O<sub>3</sub>Sr<sub>2</sub>Zn (Pnma), S at the O position (site 1 of 3), 1 of 24 replaced / SevenNet-l3i5 (machine-learned potential) / substitutional energy: 1.82 eV
beta-Cu<sub>3</sub>Ti, (100)-oriented surface, 8.5 Å thick layer / r2SCAN / mean NN distance: 2.519 Å / film thickness t from the outermost nuclear positions: 6.390 Å / separation of the closest pair of atoms: 2.511 Å
MoN<sub>3</sub>Y (Pmc2<sub>1</sub>), (110)-oriented surface, 12.1 Å thick layer / PBEsol / CBM depth below vacuum: 4.72 eV
MgO<sub>4</sub>V<sub>2</sub> (I4<sub>1</sub>/amd), W at the vanadium position, 1 of 8 replaced / HSE06 / mean density of states in a window of roughly ±0.4 eV centred on E<sub>F</sub>: 0.004 states/eV per atom / total magnetization of the cell: 3 Bohr magnetons / largest local magnetic moment (spin contribution): 2.229 Bohr magnetons
InAlAs2 (P3m1), Mg substituting for Al, 1 in 9 / r2SCAN / a: 4.151 Å / c-axis lattice parameter: 6.884 Å / average bond length at the dopant site (4 nearest neighbors): 2.596 Å / ΔV/V (per-atom volumes): 0.544 %
MnP<sub>4</sub>Ru (P2/m) / PBEsol+DMFT / largest long-lived d-shell local moment in the paramagnetic state: 1.102 Bohr magnetons / maximum equal-time d-shell moment: 2.063 Bohr magnetons / quasiparticle mass renormalisation: 2.300
Hf4Zr3N8 (C2/m), Mo substituting for Zr (site 2 of 2), 1 in 6 / r2SCAN+D3(BJ) (remark: doubtful: it includes the strain energy of another functional's geometry) / substitutional energy: 3.61 eV
InV<sub>2</sub> (I4/mmm), (100)-oriented surface, 4.7 Å thick layer / PBEsol / workfunction: 3.74 eV